First-principles data

Crystal & Space group & System & Theory & Remark & Result \\
\hline
Y3Zn2Ga & - & (110) film, about 8 Å thick, with Sn for the outermost Ga & HSEsol & - & DOS within ~0.2 eV of E$_F$ 0.564 states/eV per atom \\
La3Mn2N5 & Immm & (010) surface, 3.7 Å film & DFT-r2SCAN & not the ground state & DOS within ~0.2 eV of E$_F$ 0.328 states/eV per atom; DOS spin polarization near E$_F$ 41.09 %; maximum local spin moment 2.755 μ_B \\